wurtzite AlN containing 8.33 at.% boron relative to total cations, (0001) film, -3% biaxial strain, one Al<sub>44</sub>B<sub>4</sub>N<sub>48</sub> SQS, single-domain by DFT (r2SCAN) (remark: the same calculation in r2SCAN+rVV10 missed its lab check) → effective thin-film piezoelectric coefficient d<sub>33</sub>,f (substrate-clamped, along the surface normal) 1.35 pm/V
calcium- and silicon-codoped wurtzite AlN, with 16.7% and 16.7% of cation sites occupied, respectively, (0001) film, -2% biaxial strain, one Al<sub>32</sub>Ca<sub>8</sub>Si<sub>8</sub>N<sub>48</sub> SQS, single-domain by DFT (LDA) (remark: the same calculation in r2SCAN+rVV10 missed its lab check; functionals disagree widely) → effective thin-film piezoelectric coefficient d<sub>33</sub>,f (substrate-clamped, along the surface normal) 2.92 pm/V
wurtzite Al<sub>0.67</sub>Sc<sub>0.33</sub>N containing 16.7 at.% lanthanum relative to total cations, (0001) film, +2% biaxial strain, one Al<sub>24</sub>Sc<sub>16</sub>La<sub>8</sub>N<sub>48</sub> SQS, single-domain by r2SCAN+rVV10 (remark: this method missed its lab check) → effective thin-film piezoelectric coefficient d<sub>33</sub>,f (substrate-clamped, along the surface normal) 13.78 pm/V
wurtzite AlN with Zn on 16.7% of the cation sites and Hf on 16.7% of the cation sites, (0001) film at +2% biaxial strain, one quasi-random Al32Zn8Hf8N48 cell, single domain by DFT (r2SCAN) (remark: the same calculation in r2SCAN+rVV10 missed its lab check) → effective thin-film piezoelectric coefficient d<sub>33</sub>,f (substrate-clamped, along the surface normal) 11.95 pm/V
wurtzite AlN containing 33.3 at.% gadolinium relative to total cations, (0001) film, 0% biaxial strain, one Al<sub>32</sub>Gd<sub>16</sub>N<sub>48</sub> SQS, single-domain by DFT (r2SCAN) (remark: the same calculation in r2SCAN+rVV10 missed its lab check) → effective thin-film piezoelectric coefficient d<sub>33</sub>,f (substrate-clamped, along the surface normal) 7.38 pm/V
aluminum-doped ZrO<sub>2</sub> in the polar Pca2_1 phase, Al on 6.25% of cation sites with compensating V_O on 1.56% of O sites, one Zr<sub>30</sub>Al<sub>2</sub>O<sub>63</sub> quasi-random supercell as a single-domain (111) film, equibiaxial strain of +2%, Voigt axes set with 1 on the long axis and 3 on the polarization vector counted from the fluorite structure by r2SCAN+rVV10 (remark: not checked against measurements; the polar phase is strongly distorted; functionals disagree widely) → effective thin-film piezoelectric coefficient d<sub>33</sub>,f (substrate-clamped, along the surface normal) 1.60 pm/V
polar orthorhombic (Pca21) Hf<sub>0.5</sub>Zr<sub>0.5</sub>O<sub>2</sub>, one Hf<sub>16</sub>Zr<sub>16</sub>O<sub>64</sub> quasi-random supercell as a single-domain (101) film, equibiaxial strain of +2%, Voigt axes set with 1 on the long axis and 3 on the polarization vector counted from the fluorite structure by DFT-PBEsol (remark: not checked against measurements) → effective thin-film piezoelectric coefficient d<sub>33</sub>,f (substrate-clamped, along the surface normal) -2.57 pm/V
strontium-doped ZrO<sub>2</sub> in the polar Pca2_1 phase, Sr on 6.25% of cation sites with compensating V_O on 3.12% of O sites, one Zr<sub>30</sub>Sr<sub>2</sub>O<sub>62</sub> quasi-random supercell as a single-domain (111) film, equibiaxial strain of 0%, Voigt axes set with 1 on the long axis and 3 on the polarization vector counted from the fluorite structure by DFT (LDA) (remark: not checked against measurements) → effective thin-film piezoelectric coefficient d<sub>33</sub>,f (substrate-clamped, along the surface normal) -2.80 pm/V
wurtzite AlN containing 8.33 at.% gadolinium relative to total cations, (0001) film, +1% biaxial strain, one Al<sub>44</sub>Gd<sub>4</sub>N<sub>48</sub> SQS, single-domain by DFT (LDA) (remark: the same calculation in r2SCAN+rVV10 missed its lab check) → effective thin-film piezoelectric coefficient d<sub>33</sub>,f (substrate-clamped, along the surface normal) 6.70 pm/V
magnesium- and tantalum-codoped wurtzite AlN, with 25% and 12.5% of cation sites occupied, respectively, (0001) film, -1% biaxial strain, one Al<sub>30</sub>Mg<sub>12</sub>Ta<sub>6</sub>N<sub>48</sub> SQS, single-domain by DFT (LDA) (remark: the same calculation in r2SCAN+rVV10 missed its lab check) → effective thin-film piezoelectric coefficient d<sub>33</sub>,f (substrate-clamped, along the surface normal) 8.08 pm/V
calcium- and hafnium-codoped wurtzite AlN, with 16.7% and 16.7% of cation sites occupied, respectively, (0001) film, 0% biaxial strain, one Al<sub>32</sub>Ca<sub>8</sub>Hf<sub>8</sub>N<sub>48</sub> SQS, single-domain by r2SCAN+rVV10 (remark: this method missed its lab check) → effective thin-film piezoelectric coefficient d<sub>33</sub>,f (substrate-clamped, along the surface normal) 7.77 pm/V
lutetium-doped ZrO<sub>2</sub> in the polar Pca2_1 phase, Lu on 12.5% of cation sites with compensating V_O on 3.12% of O sites, at zero stress, single quasirandom Zr<sub>28</sub>Lu<sub>4</sub>O<sub>62</sub> supercell without domain walls, tensor axes: 1 long axis, 3 along P (P = 0 in fluorite) by DFT-PBEsol (remark: not checked against measurements; functionals disagree widely) → clamped-film piezoelectric coefficient d33,f along c -1.37 pm/V
zinc- and hafnium-codoped wurtzite AlN, with 8.33% and 8.33% of cation sites occupied, respectively, (0001) film, -3% biaxial strain, one Al<sub>40</sub>Zn<sub>4</sub>Hf<sub>4</sub>N<sub>48</sub> SQS, single-domain by DFT (r2SCAN) (remark: the same calculation in r2SCAN+rVV10 missed its lab check) → effective thin-film piezoelectric coefficient d<sub>33</sub>,f (substrate-clamped, along the surface normal) 2.97 pm/V
wurtzite AlN containing 16.7 at.% lanthanum relative to total cations, (0001) film, +2% biaxial strain, one Al<sub>40</sub>La<sub>8</sub>N<sub>48</sub> SQS, single-domain by DFT (r2SCAN) (remark: the same calculation in r2SCAN+rVV10 missed its lab check) → effective thin-film piezoelectric coefficient d<sub>33</sub>,f (substrate-clamped, along the surface normal) 5.19 pm/V
wurtzite Al<sub>0.75</sub>Sc<sub>0.25</sub>N containing 8.33 at.% gallium relative to total cations, (0001) film, -3% biaxial strain, one Al<sub>32</sub>Sc<sub>12</sub>Ga<sub>4</sub>N<sub>48</sub> SQS, single-domain by DFT (LDA) (remark: the same calculation in r2SCAN+rVV10 missed its lab check) → effective thin-film piezoelectric coefficient d<sub>33</sub>,f (substrate-clamped, along the surface normal) 4.33 pm/V
antimony-doped Hf<sub>0.5</sub>Zr<sub>0.5</sub>O<sub>2</sub> in the polar Pca2_1 phase, Sb on 12.5% of cation sites with compensating V_O on 3.12% of O sites, at zero stress, single quasirandom Hf<sub>14</sub>Zr<sub>14</sub>Sb<sub>4</sub>O<sub>62</sub> supercell without domain walls, tensor axes: 1 long axis, 3 along P (P = 0 in fluorite) by r2SCAN+rVV10 (remark: not checked against measurements; functionals disagree widely) → clamped-film piezoelectric coefficient d33,f along c -7.41 pm/V
polar orthorhombic (Pca21) Hf0.5Zr0.5O2 with Ti on 12.5% of the cation sites, (001) film at +2% biaxial strain, one quasi-random Hf14Zr14Ti4O64 cell, single domain, axis 1 the long one and 3 along the polarization as counted from fluorite by r2SCAN+rVV10 (remark: not checked against measurements) → effective thin-film piezoelectric coefficient d<sub>33</sub>,f (substrate-clamped, along the surface normal) -10.87 pm/V
antimony-doped Hf<sub>0.5</sub>Zr<sub>0.5</sub>O<sub>2</sub> in the polar Pca2_1 phase, Sb on 18.8% of cation sites with compensating V_O on 4.69% of O sites, at zero stress, single quasirandom Hf<sub>13</sub>Zr<sub>13</sub>Sb<sub>6</sub>O<sub>61</sub> supercell without domain walls, tensor axes: 1 long axis, 3 along P (P = 0 in fluorite) by DFT (r2SCAN) (remark: not checked against measurements) → clamped-film piezoelectric coefficient d33,f along c -3.67 pm/V
titanium-doped Hf<sub>0.5</sub>Zr<sub>0.5</sub>O<sub>2</sub> in the polar Pca2_1 phase, Ti on 6.25% of cation sites, one Hf<sub>15</sub>Zr<sub>15</sub>Ti<sub>2</sub>O<sub>64</sub> quasi-random supercell as a single-domain (111) film, equibiaxial strain of +1%, Voigt axes set with 1 on the long axis and 3 on the polarization vector counted from the fluorite structure by DFT (LDA) (remark: not checked against measurements) → effective thin-film piezoelectric coefficient d<sub>33</sub>,f (substrate-clamped, along the surface normal) -0.87 pm/V
cerium-doped ZrO<sub>2</sub> in the polar Pca2_1 phase, Ce on 6.25% of cation sites, one Zr<sub>30</sub>Ce<sub>2</sub>O<sub>64</sub> quasi-random supercell as a single-domain (001) film, equibiaxial strain of +1%, Voigt axes set with 1 on the long axis and 3 on the polarization vector counted from the fluorite structure by DFT (LDA) (remark: not checked against measurements) → effective thin-film piezoelectric coefficient d<sub>33</sub>,f (substrate-clamped, along the surface normal) -6.21 pm/V
polar orthorhombic Hf<sub>0.5</sub>Zr<sub>0.5</sub>O<sub>2</sub> whose cation sites are 12.5% Al and 6.25% Si, with 3.12% of the O sites vacant to compensate, at zero stress, single quasirandom Hf<sub>13</sub>Zr<sub>13</sub>Al<sub>4</sub>Si<sub>2</sub>O<sub>62</sub> supercell without domain walls, tensor axes: 1 long axis, 3 along P (P = 0 in fluorite) by hybrid DFT (HSE06) (remark: not checked against measurements; the polar phase is strongly distorted; functionals disagree widely) → clamped-film piezoelectric coefficient d33,f along c -3.56 pm/V
magnesium- and zirconium-codoped wurtzite GaN, with 8.33% and 8.33% of cation sites occupied, respectively, (0001) film, +2% biaxial strain, one Ga<sub>40</sub>Mg<sub>4</sub>Zr<sub>4</sub>N<sub>48</sub> SQS, single-domain by DFT (r2SCAN) (remark: the same calculation in r2SCAN+rVV10 missed its lab check) → effective thin-film piezoelectric coefficient d<sub>33</sub>,f (substrate-clamped, along the surface normal) 5.35 pm/V
wurtzite AlN containing 33.3 at.% lanthanum relative to total cations, (0001) film, 0% biaxial strain, one Al<sub>32</sub>La<sub>16</sub>N<sub>48</sub> SQS, single-domain by r2SCAN+rVV10 (remark: this method missed its lab check) → effective thin-film piezoelectric coefficient d<sub>33</sub>,f (substrate-clamped, along the surface normal) 4.81 pm/V
yttrium-doped Hf<sub>0.5</sub>Zr<sub>0.5</sub>O<sub>2</sub> in the polar Pca2_1 phase, Y on 6.25% of cation sites with compensating V_O on 1.56% of O sites, one Hf<sub>15</sub>Zr<sub>15</sub>Y<sub>2</sub>O<sub>63</sub> quasi-random supercell as a single-domain (111) film, equibiaxial strain of +2%, Voigt axes set with 1 on the long axis and 3 on the polarization vector counted from the fluorite structure by r2SCAN+rVV10 (remark: not checked against measurements) → effective thin-film piezoelectric coefficient d<sub>33</sub>,f (substrate-clamped, along the surface normal) 0.12 pm/V
polar orthorhombic (Pca21) Hf0.5Zr0.5O2 with Si on 9.38% of the cation sites, stress-free, one quasi-random Zr15Hf14Si3O64 cell, single domain, axis 1 the long one and 3 along the polarization as counted from fluorite by DFT (LDA) (remark: not checked against measurements; functionals disagree widely) → clamped-film piezoelectric coefficient d33,f along c -4.91 pm/V
polar orthorhombic (Pca21) HfO2 with Gd on 6.25% of the cation sites and compensating vacancies on 1.56% of the O sites, (001) film at -1% biaxial strain, one quasi-random Hf30Gd2O63 cell, single domain, axis 1 the long one and 3 along the polarization as counted from fluorite by DFT-PBEsol (remark: not checked against measurements) → effective thin-film piezoelectric coefficient d<sub>33</sub>,f (substrate-clamped, along the surface normal) -2.80 pm/V
cation-deficient wurtzite AlN with 2.08% of cation sites vacant to compensate O on 6.25% of anion sites, (0001) film at +3% biaxial strain, Al47N45O3 cell, single domain by DFT (r2SCAN) (remark: the same calculation in r2SCAN+rVV10 missed its lab check) → effective thin-film piezoelectric coefficient d<sub>33</sub>,f (substrate-clamped, along the surface normal) 7.49 pm/V
calcium-doped ZrO<sub>2</sub> in the polar Pca2_1 phase, Ca on 3.12% of cation sites with compensating V_O on 1.56% of O sites, one Zr<sub>31</sub>CaO<sub>63</sub> quasi-random supercell as a single-domain (001) film, equibiaxial strain of +1%, Voigt axes set with 1 on the long axis and 3 on the polarization vector counted from the fluorite structure by r2SCAN+rVV10 (remark: not checked against measurements) → effective thin-film piezoelectric coefficient d<sub>33</sub>,f (substrate-clamped, along the surface normal) -5.04 pm/V
cerium-doped Hf<sub>0.5</sub>Zr<sub>0.5</sub>O<sub>2</sub> in the polar Pca2_1 phase, Ce on 12.5% of cation sites, one Hf<sub>14</sub>Zr<sub>14</sub>Ce<sub>4</sub>O<sub>64</sub> quasi-random supercell as a single-domain (001) film, equibiaxial strain of +2%, Voigt axes set with 1 on the long axis and 3 on the polarization vector counted from the fluorite structure by DFT-PBEsol (remark: not checked against measurements) → effective thin-film piezoelectric coefficient d<sub>33</sub>,f (substrate-clamped, along the surface normal) -6.84 pm/V
wurtzite AlN containing 16.7 at.% boron relative to total cations, (0001) film, +1% biaxial strain, one Al<sub>40</sub>B<sub>8</sub>N<sub>48</sub> SQS, single-domain by r2SCAN+rVV10 (remark: this method missed its lab check) → effective thin-film piezoelectric coefficient d<sub>33</sub>,f (substrate-clamped, along the surface normal) 3.96 pm/V
scandium-doped Hf<sub>0.5</sub>Zr<sub>0.5</sub>O<sub>2</sub> in the polar Pca2_1 phase, Sc on 6.25% of cation sites with compensating V_O on 1.56% of O sites, one Hf<sub>15</sub>Zr<sub>15</sub>Sc<sub>2</sub>O<sub>63</sub> quasi-random supercell as a single-domain (111) film, equibiaxial strain of 0%, Voigt axes set with 1 on the long axis and 3 on the polarization vector counted from the fluorite structure by DFT (r2SCAN) (remark: not checked against measurements) → effective thin-film piezoelectric coefficient d<sub>33</sub>,f (substrate-clamped, along the surface normal) -1.64 pm/V
wurtzite GaN containing 33.3 at.% gadolinium relative to total cations, (0001) film, -1% biaxial strain, one Ga<sub>32</sub>Gd<sub>16</sub>N<sub>48</sub> SQS, single-domain by DFT-PBEsol (remark: the same calculation in r2SCAN+rVV10 missed its lab check) → effective thin-film piezoelectric coefficient d<sub>33</sub>,f (substrate-clamped, along the surface normal) 5.98 pm/V